Computed values

Within GGA-PBE, cesium praseodymium mercury selenide (CsPrHgSe3) (space group Cmcm) is found to have a ΔEf of -1.25 eV atom⁻¹. PbSb2F12 (space group P-3) was studied in r²SCAN, where its ΔEf equals -2.50 eV atom⁻¹. silver nickel fluoride (AgNi2F6) (space group P21/c) was studied in r2SCAN+rVV10, where its ΔEf equals -1.93 eV atom⁻¹. (C2H6O)2(Cl2) (space group C2/m) was studied in r2SCAN+D4, where its ΔEf equals -0.31 eV atom⁻¹. Within r²SCAN, silver tin fluoride (AgSnF6) (space group P21/c) is found to have a ΔEf of -2.10 eV atom⁻¹. Within GGA-PBE, MgS2O7 (space group P-1) is found to have a ΔEf of -1.63 eV atom⁻¹. Within r²SCAN, Y2CBr (space group P63/mmc) is found to have a ΔEf of -1.16 eV atom⁻¹. Within r2SCANh, AcRa2SbO6 (space group R3) is found to have a ΔEf of -2.63 eV atom⁻¹. magnesium carbide (MgC2) (space group P42/mnm) was studied in r²SCAN, where its ΔEf equals 0.31 eV atom⁻¹. As measured, MgC2 (P42/mnm) has a formation enthalpy of 21 kcal/mol (298 K). Within r²SCAN, rubidium tantalum telluride (RbTaTe3) (space group P63/mmc) is found to have a ΔEf of -0.70 eV atom⁻¹. Within r²SCAN, Mg3BN3 (space group R-3c) is found to have a ΔEf of -0.93 eV atom⁻¹. Within r²SCAN, KP4N7 (space group Pnma) is found to have a ΔEf of -0.65 eV atom⁻¹. Within r²SCAN, lanthanum nickel ruthenium silicide (LaNiRuSi2) (space group I-4m2) is found to have a ΔEf of -0.82 eV atom⁻¹. Within r²SCAN, Mg3MnH7 (space group P63/mmc) is found to have a ΔEf of -0.28 eV atom⁻¹. EuSiO3 (space group P212121) was studied in r²SCAN, where its ΔEf equals -3.16 eV atom⁻¹. Within r2SCAN+rVV10, strontium lead oxide (SrPbO2) (space group Cm) is found to have a ΔEf of -2.07 eV atom⁻¹.